First-principles data

r2SCAN run on Bi1 O2 Rb1 (#15), (130) surface finished: surface energy = 0.27 J/m²
r2SCAN run on Ca1 Mg1 S8 Tm5 (#131), (001) surface finished: surface energy = 0.67 J/m²
r2SCAN run on Al2 Ga3 La2 O12 Y1 (#142), (001) surface (remark: may be polar) finished: surface energy = 1.56 J/m²
r2SCAN run on Be2 Pd1 Se3 (#131), (101) surface finished: surface energy = 0.69 J/m²
r2SCAN run on Ca1 Sn5 (#164), (20-21) surface finished: surface energy = 0.42 J/m²
r2SCAN run on B4 Re1 Ru1 (#187), (21-30) surface finished: surface energy = 3.34 J/m²
r2SCAN run on TmFe4Si2 (Pnnm), (211) surface finished: surface energy = 2.05 J/m²
r2SCAN run on beta-WB, (010) surface finished: surface energy = 2.61 J/m²